LDA run on MoS2, 2D slab, -0.8% in-plane uniaxial strain perpendicular to the shortest lattice vector finished: electron affinity = 4.10 eV